## Cu2Ru3O8 [C2/m], (100) surface, 4.7 Å film
LDA results
remark: doubtful: it includes the strain energy of another functional's geometry
specific surface energy: 0.59 J m-2

## LuTeH [P-6m2, hexagonal]
PBEsol results
incompressibility: 80 GPa

## BiGaO3 [P21/c], neutral Ga vacancy, 40-atom cell
r²SCAN results
average displacement of first-nearest-neighbor atoms away from the defect site: 0.317 Å
largest atomic shift in the host crystal: 1.112 Å

## Ni$_4$Rh$_3$, (001)-cut slab, approx. thickness: 12 Å, orientation: {100} (parent cubic basis)
HISS results
magnetic moment: 1.05 Bohr magnetons per atom

## Al$_5$GaAs$_3$Sb$_3$ [Pm, monoclinic], neutral antisite arsenic on the aluminum sublattice (site 3 of 5), calculated in a cell of 48 atoms
DSH results
computed max. energy gap near E$_F$: 1.055 eV
computed energy gap between occupied and unoccupied states: 1.055 eV

## ZnCoZr(10-10) surface [P-62m, hexagonal], film thickness 5.9 Å
r²SCAN results
specific surface energy: 2.11 J m-2

## Ta2W [Cmcm], (110) surface, 9.4 Å film
PBEsol results
work function φ: 3.91 eV

## La$_4$GeSb(001) surface [P2$_1$/m, monoclinic], film thickness 8.6 Å
r²SCAN results
average DOS within approximately ±0.2 eV of the Fermi level: 1.391 states/eV per atom

## Cd6STe5 [P3m1], Ga substituting for Cd (site 4 of 6), 1 in 18
r2SCAN+D3(BJ)-ATM results
remark: doubtful: it includes the strain energy of another functional's geometry
substitutional energy: 1.11 eV

## Cu$_6$AgCo [P4/mmm, tetragonal], neutral cobalt vacancy, calculated in a cell of 32 atoms
r²SCAN results
average displacement of first-nearest-neighbor atoms away from the defect site: -0.031 Å
largest atomic shift in the host crystal: 0.033 Å

## BiPt$_2$Y$_2$ [P4/mbm, tetragonal]
SOGGA results
remark: doubtful
average DOS within approximately ±0.4 eV of the Fermi level: 0.412 states/eV per atom

## HfAu5 [Cmmm]
HISS results
average DOS within approximately ±0.2 eV of the Fermi level: 0.332 states/eV per atom

## SnAlPt$_5$ [P4/mmm, tetragonal]
HSE12s results
average DOS within approximately ±0.4 eV of the Fermi level: 0.349 states/eV per atom

## Al$_3$Cu$_2$Ba [P6/mmm, hexagonal], neutral antisite copper on the aluminum sublattice, calculated in a cell of 36 atoms
HSE06 results
average DOS within approximately ±0.4 eV of the Fermi level: 0.329 states/eV per atom

## FeSeS [P2$_1$3, cubic]
HSE06 results
V/N: 14.7 Å³ per atom

## SnTiCd$_2$Cu$_4$Se$_4$Te$_4$ [Amm2, orthorhombic]
OFR2 results
remark: doubtful: it includes the strain energy of another functional's geometry
formation energy: -0.37 eV per atom

## Al$_2$In$_6$P$_5$As$_3$ [P1, triclinic], nitrogen-on-phosphorus substitution (site 3 of 5), substitution level 1/10
HSE06 results
computed max. energy gap near E$_F$: 0.965 eV
computed energy gap between occupied and unoccupied states: 0.965 eV

## ScTe(11-20) surface [P6$_3$/mmc, hexagonal], film thickness 4.1 Å
PBEsol results
average DOS within approximately ±0.4 eV of the Fermi level: 0.887 states/eV per atom

## Ga$_2$In$_4$PAs$_5$ [P1, triclinic], neutral arsenic self-interstitial, 36-atom supercell, referenced to the pure elements
r2SCAN+D3(BJ) results
energy of formation: 2.86 eV

## Sn$_3$PdLa$_4$ [Pmm2, orthorhombic], neutral tin vacancy (site 3 of 3), calculated in a cell of 32 atoms
HSE03 results
average DOS within approximately ±0.4 eV of the Fermi level: 0.759 states/eV per atom

## Ag$_2$S(001) surface [P2$_1$2$_1$2$_1$, orthorhombic], film thickness 3.5 Å
PBEsol results
electron affinity: 4.03 eV
measured: Ag2S (P21/c): electron affinity 3.66 eV

## InNbHfC(11-20) surface [P-3m1, trigonal], film thickness 8.1 Å
r²SCAN results
specific surface energy: 2.30 J m-2

## GeSi$_{11}$ [R3, rhombohedral], nitrogen-on-germanium substitution, substitution level 1/4
LDA results
remark: doubtful
total spin magnetic moment of the cell: 0.000 μ_B
largest single-site spin moment (m$_{max}$): 0.000 μ_B

## IrLaSbO$_6$(11-20) surface [P312, trigonal], film thickness 7.9 Å
r²SCAN results
work function φ: 5.31 eV

## MoTaN(11-20) surface [R3m, rhombohedral], film thickness 4.4 Å
BEEF-vdW results
computed band gap: 0.00 eV

## Pt$_2$Ir(10-10) surface [P-3m1, trigonal], film thickness 21.5 Å
PET-OMAD-S (machine-learned potential) results
specific surface energy: 2.13 J m-2

## cubic BAs [F-43m, cubic], bismuth-on-arsenic substitution, substitution level 1/27
LAK results
substitutional energy: 3.00 eV

## In$_2$Au [Fm-3m, cubic], bismuth-on-indium substitution, substitution level 1/16
MN15-L results
average DOS within approximately ±0.4 eV of the Fermi level: 0.334 states/eV per atom

## Al$_4$In$_3$P$_4$Sb$_3$ [R3m, rhombohedral], neutral aluminum vacancy (site 2 of 4), calculated in a cell of 42 atoms
HSE06 results
average DOS within approximately ±0.4 eV of the Fermi level: 0.138 states/eV per atom

## TaH$_2$(111) surface [Fm-3m, cubic], film thickness 10.4 Å
TM results
specific surface energy: 1.34 J m-2

## BiMgBaF [P4/nmm, tetragonal]
PBEsol results
incompressibility: 39 GPa

## BaLi$_2$SiTe$_4$(100) surface [I-42m, tetragonal], film thickness 7.5 Å
HSE06 results
mean distance to the closest neighbouring atom: 2.687 Å
geometric slab thickness excluding atomic radii: 7.004 Å
shortest nearest-neighbor distance: 2.485 Å